trigonal Cd3Hg3Se5Te in P3m1, no. 156 was studied in r2SCAN, where its volume equals 30.2 Å³/atom.
Within PET-OMAD-S (machine-learned potential), orthorhombic Cu2SiSe3 in Imm2, no. 44 is found to have a volume of 20.3 Å³/atom.